First-principles data

Within r2SCAN ΔSCF on r2SCAN+rVV10 geometries, a C atom (in C8H24N4Ta; bonded to 3 H and N; one of 8 alike) of the adsorbed product of the step O-H* + Ta(NMe2)5 → O-Ta(NMe2)4* + HNMe2 on hydroxyl-covered anatase TiO$_{2}$(001) with a terminal OH density of 4.7 × 10¹⁴ cm⁻² (adsorbate coverage of 0.78 per nm²) (remark: its lab check passed, but had no case like this; the real surface's full reconstruction is left out; the product may have lower forms) is found to have a binding energy E$_{b}$ of the carbon 1s level with respect to the vacuum level of the surface without adsorbates (calibrated to one measured line) of 291.26 eV.
Within PBEsol ΔSCF on r2SCAN+rVV10 geometries, a C atom (bonded to 3 H and C; one of 3 alike) of intact adsorbed tBuNH2 on clean (111) surface of rhodium (adsorbate coverage of 1.01 per nm²) (remark: its lab check passed, but had no case like this) is found to have a C 1s binding energy (referenced to the Fermi level, calibrated to one measured line) of 284.43 eV.
A C atom (bonded to 3 H and Si; one of 3 alike) of intact adsorbed SiMe3(OEt) on OH-terminated m-ZrO$_{2}$($\bar{1}$11) (4.5 bridging OH nm⁻²) (adsorbate coverage of 0.75 per nm²) was studied in r2SCAN ΔSCF on r2SCAN+rVV10 geometries (remark: its lab check passed, but had no case like this; a bond of the surface opens), where its binding energy E$_{b}$ of the carbon 1s level with respect to the vacuum level of the surface without adsorbates (calibrated to one measured line) equals 289.53 eV.
Within r2SCAN ΔSCF on r2SCAN+rVV10 geometries, a C atom (in C2H3O2; bonded to 3 H and C) of reacted acetic acid (split into C2H3O2 (on Hf) and H (on O)) on bare a-HfO$_{2}$ surface (adsorbate coverage of 0.84 per nm²) (remark: its lab check passed, but had no case like this; one small patch, and a learned potential made the glass; other products may be lower) is found to have a binding energy E$_{b}$ of the carbon 1s level with respect to the vacuum level of the surface without adsorbates (calibrated to one measured line) of 290.55 eV.
A C atom (in C8H17CoN2; bonded to 3 H and C; C-C 1.52 Å; one of 4 alike) of the adsorbed product of the step O-H* + Co(iPr-amd)2 → O-Co(iPr-amd)* + HiPr-amd (iPr-amd = N,N'-diisopropylacetamidinato) on α-cristobalite SiO2(101) with 4.9 single silanols per nm² (coverage 0.61 per nm²) was studied in r2SCAN ΔSCF on r2SCAN+rVV10 geometries (remark: its lab check passed, but had no case like this; the product may have lower forms), where its binding energy E$_{b}$ of the carbon 1s level with respect to the vacuum level of the surface without adsorbates (calibrated to one measured line) equals 290.08 eV.
A C atom (in C8H23N2Si; bonded to 2 H, N and C; one of 4 alike) of reacted SiH2(NEt2)2 (turned into C8H23N2Si (with H from the slab, on Ga and O)) on amorphous InGaZnO$_{4}$ with 6.9 OH groups/nm² (adsorbate coverage of 0.43 per nm²) was studied in HSE06 ΔSCF on r2SCAN+rVV10 geometries (remark: its lab check passed, but had no case like this; one small patch, and a learned potential made the glass; the surface is metastable, as it has a lower form; other products may be lower), where its binding energy E$_{b}$ of the carbon 1s level with respect to the vacuum level of the surface without adsorbates (calibrated to one measured line) equals 290.83 eV.
Within RPBE ΔSCF on r2SCAN+rVV10 geometries, a C atom (in C5HF4O2; bonded to 2 C and O) of reacted hexafluoroacetylacetone (enol) (split into C5HF4O2 (on Ti), 2 × F (on Ti) and H (on Ti)) on clean (0001) surface of titanium (adsorbate coverage of 0.84 per nm²) (remark: its lab check passed, but had no case like this; other products may be lower) is found to have a C 1s binding energy (referenced to the Fermi level, calibrated to one measured line) of 286.40 eV.
Within HSE06 ΔSCF on r2SCAN+rVV10 geometries, a C atom (bonded to 3 H and Si; one of 2 alike) of intact adsorbed SiMe2(NMe2)2 on fluorinated ZnO(10$\bar{1}$0) (wurtzite) with F at 11.9 per nm² (adsorbate coverage of 0.75 per nm²) (remark: its lab check passed, but had no case like this; the surface is metastable, as it has a lower form; a bond of the surface opens) is found to have a binding energy E$_{b}$ of the carbon 1s level with respect to the vacuum level of the surface without adsorbates (calibrated to one measured line) of 291.09 eV.
A C atom (in a molecule with no bond to the surface; bonded to O and Co; one of 2 alike) of intact adsorbed CoCp(CO)2 on hydroxylated α-Al2O3(0001), with 15.3 bridging OH per nm² (coverage 0.73 per nm²) was studied in PBEsol ΔSCF on r2SCAN+rVV10 geometries (remark: its lab check passed, but had no case like this; less sure, as electrons probably drifted into a level that the hole pulls down), where its binding energy E$_{b}$ of the carbon 1s level with respect to the vacuum level of the surface without adsorbates (calibrated to one measured line) equals 292.13 eV.
A C atom (bonded to 3 H and C) of intact adsorbed HexSH on clean (111) surface of copper (adsorbate coverage of 0.67 per nm²) was studied in PBEsol ΔSCF on r2SCAN+rVV10 geometries (remark: its lab check passed, but had no case like this), where its C 1s binding energy (referenced to the Fermi level, calibrated to one measured line) equals 284.34 eV.
A C atom (in C6H14N; bonded to 3 H and C; one of 4 alike) of the adsorbed product of the step SiH3(NiPr2) → SiH3* + NiPr2* on clean (100)-oriented TiN surface (adsorbate coverage of 0.86 per nm²) was studied in PBEsol ΔSCF on r2SCAN+rVV10 geometries (remark: its lab check passed, but had no case like this; the product may have lower forms; the hole is probably overscreened in this small cell), where its C 1s binding energy (referenced to the Fermi level, calibrated to one measured line) equals 285.20 eV.
Within r2SCAN ΔSCF on r2SCAN+rVV10 geometries, a C atom (bonded to H, 2 C and Ru; one of 5 alike) of intact adsorbed Ru(EtCp)2 on bare Si$_{0.5}$Ge$_{0.5}$(100) in the p(2×2) buckled-dimer reconstruction (adsorbate coverage of 0.82 per nm²) (remark: its lab check passed, but had no case like this; one random arrangement of the alloy; partly dissociated, with a bond stretched by over 18%) is found to have a binding energy E$_{b}$ of the carbon 1s level with respect to the vacuum level of the surface without adsorbates (calibrated to one measured line) of 289.90 eV.
Within PBEsol ΔSCF on r2SCAN+rVV10 geometries, a C atom (in C5H4F3O2, which has no bond to the surface; bonded to 3 H and C) of reacted trifluoroacetylacetone (enol) (split into C5H4F3O2 (with no bond to the surface) and H (on N)) on β-Si3N4(0001) with 6.0 NH2 and 6.0 NH per nm² (coverage 0.67 per nm²) (remark: its lab check passed, but had no case like this; other products may be lower) is found to have a binding energy E$_{b}$ of the carbon 1s level with respect to the vacuum level of the surface without adsorbates (calibrated to one measured line) of 289.09 eV.
Within HSE06 ΔSCF on r2SCAN+rVV10 geometries, a C atom (bonded to 3 H and C; one of 4 alike) of intact adsorbed Hf(NEtMe)4 on pristine p(2×2)-reconstructed Si(100) with buckled dimers (adsorbate coverage of 0.42 per nm²) (remark: its lab check passed, but had no case like this) is found to have a binding energy E$_{b}$ of the carbon 1s level with respect to the vacuum level of the surface without adsorbates (calibrated to one measured line) of 290.26 eV.
A C atom (bonded to O and Co; one of 2 alike) of intact adsorbed CoCp(CO)2 on clean (111) surface of aluminum (adsorbate coverage of 0.91 per nm²) was studied in RPBE ΔSCF on r2SCAN+rVV10 geometries (remark: its lab check passed, but had no case like this; partly dissociated, with a bond stretched by over 18%), where its C 1s binding energy (referenced to the Fermi level, calibrated to one measured line) equals 285.97 eV.
Within HSE06 ΔSCF on r2SCAN+rVV10 geometries, a C atom (in C2H6Al; bonded to 3 H and Al; C-Al 1.95 Å) of the adsorbed product of the step AlMe3 → AlMe2* + Me* on bare InP(110) (coverage 0.68 per nm²) (remark: its lab check passed, but had no case like this; the product may have lower forms) is found to have a binding energy E$_{b}$ of the carbon 1s level with respect to the vacuum level of the surface without adsorbates (calibrated to one measured line) of 288.27 eV.
A C atom (in CHO2; bonded to H and 2 O) of reacted HCOOH (split into CHO2 (on Ga) and H (on N)) on clean (10$\bar{1}$0)-oriented GaN surface (adsorbate coverage of 1.01 per nm²) was studied in r2SCAN ΔSCF on r2SCAN+rVV10 geometries (remark: its lab check passed, but had no case like this; other products may be lower; less sure, as electrons probably drifted into a level that the hole pulls down), where its binding energy E$_{b}$ of the carbon 1s level with respect to the vacuum level of the surface without adsorbates (calibrated to one measured line) equals 293.54 eV.
A C atom (in C4H12NSi; bonded to 3 H and N; 2.3 Å above the adsorbate-free surface's top heavy atom) of reacted SiMe2(NMe2)2 (split into C4H12NSi (on Ga and O) and C2H6N (on Ga)) on pristine (010) facet of β-phase Ga$_{2}$O$_{3}$ (adsorbate coverage of 0.73 per nm²) was studied in r2SCAN ΔSCF on r2SCAN+rVV10 geometries (remark: its lab check passed, but had no case like this; the surface is metastable, as it has a lower form; other products may be lower), where its binding energy E$_{b}$ of the carbon 1s level with respect to the vacuum level of the surface without adsorbates (calibrated to one measured line) equals 291.32 eV.
A C atom (in C4H12NSi; bonded to 3 H and Si, and to Ta of the surface) of reacted SiMe2(NMe2)2 (split into C4H12NSi (on Ta), C2H5N (on Ta) and H (on Ta)) on clean (110) surface of tantalum (adsorbate coverage of 0.81 per nm²) was studied in RPBE ΔSCF on r2SCAN+rVV10 geometries (remark: its lab check passed, but had no case like this; other products may be lower), where its C 1s binding energy (referenced to the Fermi level, calibrated to one measured line) equals 284.05 eV.
Within PBEsol ΔSCF on r2SCAN+rVV10 geometries, a C atom (in CH3Ga; bonded to 3 H and Ga) of the adsorbed product of the step O-H* + O-GaMe2* → (O)2GaMe* + CH4 (earlier: GaMe3 binds at O-H and loses Me as CH4) on SnO$_{2}$(110) (rutile), hydroxylated, with 4.7 terminal OH/nm² and 4.7 bridging OH/nm² (adsorbate coverage of 0.78 per nm²) (remark: its lab check passed, but had no case like this; the product may have lower forms) is found to have a binding energy E$_{b}$ of the carbon 1s level with respect to the vacuum level of the surface without adsorbates (calibrated to one measured line) of 289.13 eV.
Within PBEsol ΔSCF on r2SCAN+rVV10 geometries, a C atom (in C4H10AlO; bonded to 3 H and Al) of the adsorbed product of the step AlMe2(OiPr) → AlMe(OiPr)* + Me* on bare Pt(111) (coverage 0.94 per nm²) (remark: its lab check passed, but had no case like this; the program warned about the relaxation's electronic state; the product may have lower forms) is found to have a C 1s binding energy (referenced to the Fermi level, calibrated to one measured line) of 282.97 eV.
A C atom (in C8H20N2Si; bonded to 2 H, N and C; C-N 1.46 Å, C-C 1.52 Å; one of 2 alike) of reacted SiH2(NEt2)2 (split into C8H21N2Si (on Mo) and H (on Mo)) on clean (110) surface of molybdenum (adsorbate coverage of 0.65 per nm²) was studied in r2SCAN ΔSCF on r2SCAN+rVV10 geometries (remark: its lab check passed, but had no case like this; other products may be lower), where its C 1s binding energy (referenced to the Fermi level, calibrated to one measured line) equals 285.64 eV.
A C atom (in C4H12NSi; bonded to 3 H and C; one of 2 alike) of the adsorbed product of the step O-H* + SiH2(NEt2)2 → O-SiH2(NEt2)* + HNEt2 on germanium (100) surface (2×1) whose dimers each carry one hydrogen atom and one OH group, with all the groups on the same side of the row (adsorbate coverage of 0.78 per nm²) was studied in PBEsol ΔSCF on r2SCAN+rVV10 geometries (remark: its lab check passed, but had no case like this; the product may have lower forms), where its binding energy E$_{b}$ of the carbon 1s level with respect to the vacuum level of the surface without adsorbates (calibrated to one measured line) equals 289.60 eV.
Within RPBE ΔSCF on r2SCAN+rVV10 geometries, a C atom (bonded to H and C, and to 3 Ru of the surface) of intact adsorbed dicobalt hexacarbonyl tert-butylacetylene on bare Ru(0001) (coverage 0.63 per nm²) (remark: its lab check passed, but had no case like this; partly dissociated, with a bond stretched by over 18%) is found to have a C 1s binding energy (referenced to the Fermi level, calibrated to one measured line) of 284.07 eV.